{"formula": "ZrZnGe2", "sg": "P4/nmm", "xc": "DFT-r2SCAN", "total magnetic moment per atom [Bohr magnetons per atom]": 0.0}
{"formula": "O4SiZn2", "sg": "#122", "xc": "DFT-r2SCAN", "total magnetic moment per atom [Bohr magnetons per atom]": 0.0}
{"formula": "Ge3ScTe6", "sg": "#11", "xc": "r²SCAN+rVV10", "total magnetic moment per atom [Bohr magnetons per atom]": 0.0}
{"formula": "Ge4Ni6Sc", "sg": "#166", "xc": "DFT-r2SCAN", "remark": "the magnetic order is undecided", "total magnetic moment per atom [Bohr magnetons per atom]": 0.1}
{"formula": "AgSc6S4", "sg": "Cmcm", "xc": "DFT-r2SCAN", "total magnetic moment per atom [Bohr magnetons per atom]": 0.0}
{"formula": "YZn2", "sg": "#227", "xc": "r²SCAN+rVV10", "total magnetic moment per atom [Bohr magnetons per atom]": 0.0}
{"formula": "cubic perovskite BaMoO3", "sg": "#221", "xc": "DFT-PBEsol", "total magnetic moment per atom [Bohr magnetons per atom]": 0.0}
{"formula": "Mg15PbS8Se16Zn8", "sg": "#1", "xc": "r²SCANh", "total magnetic moment per atom [Bohr magnetons per atom]": 0.0}
{"formula": "BiInO4", "sg": "#13", "xc": "DFT-r2SCAN", "total magnetic moment per atom [Bohr magnetons per atom]": 0.0}
{"formula": "Cu6Si2Y", "sg": "#123", "xc": "DFT-r2SCAN", "total magnetic moment per atom [Bohr magnetons per atom]": 0.0}
{"formula": "Zr7Co3", "sg": "P63mc", "xc": "DFT-r2SCAN", "total magnetic moment per atom [Bohr magnetons per atom]": 0.0}
{"formula": "BPd3", "sg": "#62", "xc": "DFT-r2SCAN", "total magnetic moment per atom [Bohr magnetons per atom]": 0.0}
{"formula": "Ag2CdGeTe2S2", "sg": "C2", "xc": "DFT-HSE06", "total magnetic moment per atom [Bohr magnetons per atom]": 0.0}
{"formula": "Zr2TiN2", "sg": "C2/m", "xc": "DFT-r2SCAN", "total magnetic moment per atom [Bohr magnetons per atom]": 0.0}
{"formula": "antiperovskite OSnSr3", "sg": "#221", "xc": "DFT-r2SCAN", "total magnetic moment per atom [Bohr magnetons per atom]": 0.0}
{"formula": "CoGeSc", "sg": "#62", "xc": "DFT-r2SCAN", "total magnetic moment per atom [Bohr magnetons per atom]": 0.0}
{"formula": "Ba3IrO6", "sg": "#12", "xc": "DFT-r2SCAN", "total magnetic moment per atom [Bohr magnetons per atom]": 0.0}
{"formula": "Ge6O8Si", "sg": "#216", "xc": "r²SCAN+rVV10", "total magnetic moment per atom [Bohr magnetons per atom]": 0.0}
{"formula": "BaNb2O6", "sg": "#225", "xc": "DFT-HSE06", "total magnetic moment per atom [Bohr magnetons per atom]": 0.0}
{"formula": "MnPd5Si", "sg": "#123", "xc": "r²SCAN+rVV10", "remark": "the magnetic order is undecided", "total magnetic moment per atom [Bohr magnetons per atom]": 0.0}
{"formula": "CeGe4Mn2O12", "sg": "#125", "xc": "DFT-r2SCAN", "remark": "the magnetic order is undecided", "total magnetic moment per atom [Bohr magnetons per atom]": 0.5}
{"formula": "ScMnPt2", "sg": "Fm-3m", "xc": "DFT-r2SCAN", "total magnetic moment per atom [Bohr magnetons per atom]": 1.2}
{"formula": "BaF5Sb", "sg": "#57", "xc": "r²SCAN+rVV10", "total magnetic moment per atom [Bohr magnetons per atom]": 0.0}
{"formula": "Ag24BrF7S8", "sg": "#146", "xc": "DFT-r2SCAN", "total magnetic moment per atom [Bohr magnetons per atom]": 0.0}
{"formula": "GaNbRh2", "sg": "#139", "xc": "r²SCAN+rVV10", "total magnetic moment per atom [Bohr magnetons per atom]": 0.0}
{"formula": "Fe3GaNi4", "sg": "#139", "xc": "DFT-r2SCAN", "total magnetic moment per atom [Bohr magnetons per atom]": 1.4}
{"formula": "Fe23Gd3Y3", "sg": "#160", "xc": "DFT-r2SCAN", "total magnetic moment per atom [Bohr magnetons per atom]": 1.1, "observed": "Fe23Gd3Y3 (Th6Mn23 type, Fm-3m): saturation moment per atom 0.876 μB (powder, 4.2 K, Faraday magnetometry)"}
{"formula": "PdH6C4O4", "sg": "#11", "xc": "r²SCAN+rVV10", "total magnetic moment per atom [Bohr magnetons per atom]": 0.0}
{"formula": "AgInMg2Se4", "sg": "#8", "xc": "r²SCAN+rVV10", "total magnetic moment per atom [Bohr magnetons per atom]": 0.0}
{"formula": "Cu3La2Pd", "sg": "#51", "xc": "DFT-r2SCAN", "total magnetic moment per atom [Bohr magnetons per atom]": 0.0}
{"formula": "Ca2ZnP2", "sg": "Cmc21", "xc": "r²SCAN+rVV10", "total magnetic moment per atom [Bohr magnetons per atom]": 0.0}
{"formula": "BrF2IPb2", "sg": "#129", "xc": "optB86b-vdW", "total magnetic moment per atom [Bohr magnetons per atom]": 0.0}